r2SCAN+rVV10 predicts that melt-quenched amorphous Zn0.61In0.3Sn0.09O1.24 (remark: a learned potential made the glass) has a mass density (ρ) of 6.244 g/cm^3, a Young's modulus of 100 GPa, a mean number of nearest neighbours around a cation of 4.83, an avg. bond length of 2.062 angstrom and an E_form of -1.64 eV per atom.